At the PBE0-D4//rev-vdW-DF2 level, solid C12H37B2N5Si2 (SMILES CN(C)B(N[Si](C)(C)C)N(B(N(C)C)N(C)C)[Si](C)(C)C) (molecular crystal, SG P21/c, 4 f.u./primitive cell) (remark: the same calculation in rev-vdW-DF2 missed its lab check on differences between like compounds) shows an electronic energy change on sublimation (no vibrational terms) of 97.9 kJ/mol, an enthalpy of sublimation at 298 K of 94.1 kJ/mol and a dispersion component (D4) of the static energy of sublimation of 118.0 kJ/mol.

According to rev-vdW-DF2, the reaction CH3OH* → CH3* + OH* on Ru(0001) precovered with 9.8 CO per nm² (1.02 nm² cell) (remark: this method missed its lab check on clean surfaces' barriers; the barrier may be too high, as the path starts above the reactants' lowest state) has a transition-state energy relative to the adsorbed reactant of 2.11 eV, a reverse Ea relative to isolated adsorbed products of 2.41 eV, a saddle-point energy with respect to the gaseous reactant of 1.06 eV and a transition-state destabilisation relative to the clean surface, both energies referenced to the gas (positive = less stable) of 0.13 eV.